DFT results

r2SCAN run on Al2In5Sb7 (space group #1), Pb_In (site 1 of 3), site fraction 1/10 finished: lattice constant a = 6.480 Å, lattice constant b = 7.934 Å, lattice constant c = 10.23 Å, mean distance from the doped site to its 4 nearest neighbours = 2.982 Å, change in volume per atom = 1.667 %